First-principles data

1. Ti3Mo2Zn, (101) film, around 9 Å thick, {310} surface in the parent cubic setting: PBEsol density of states within about 0.2 eV of the Fermi level 1.132 states/eV per atom
2. Zn2SSe in Pmc21, orthorhombic, neutral zinc vacancy (V(Zn)) (site 4 of 4), 32-atom simulation cell, with respect to the elemental phases: PBEsol formation energy 3.55 eV